α-cristobalite SiO2(101) with 4.9 Q3 silanols per nm², etch step (*O)3Si(OH) + HF(g) → (*O)3SiF + H2O(g) (HF replacing OH, with a neighbouring group of the surface as the proton's relay), 1.63 nm² cell
functional: transition-state theory on ωB97M-V//r2SCAN+rVV10
remark: r2SCAN+rVV10 missed its lab check on barriers
log10 of the rate of crossing the barrier in s⁻¹ (from the gas at 1 Torr, per free site, 25 °C): -19.1
log10 of the rate of crossing the barrier in s⁻¹ (from the gas at 1 Torr, per free site, 250 °C): -10.3
log10 of the rate of crossing the barrier in s⁻¹ (from the gas at 1 Torr, per free site, 600 °C): -5.7
log10 of the rate constant of crossing the barrier in s⁻¹ (from the adsorbed state, 25 °C): -18.5
log10 of the rate constant of crossing the barrier in s⁻¹ (from the adsorbed state, 250 °C): -5.6
log10 of the rate constant of crossing the barrier in s⁻¹ (from the adsorbed state, 600 °C): 1.3